compound	case	functional	remark	lattice thermal conductivity at 300 K with defect scattering from the mass difference only [W/m·K]	κ_lat at 300 K with the defect modeled as a pure force-constant perturbation [W/m·K]
zincblende SiC	Fe_Si defect, neutral, defect concentration 1 × 10²⁰ cm⁻³	PBEsol (partly with r²SCAN force constants) + T-matrix and Boltzmann transport	the same calculation in r2SCAN missed its lab check; may not be converged in the phonon mesh; from a small supercell, whose images affect the defect strongly	305	373